The (211) surface of chalcopyrite ZnGeAs2 in I-42d was studied in r2SCAN+rVV10, where its surface energy γ equals 0.91 J m⁻².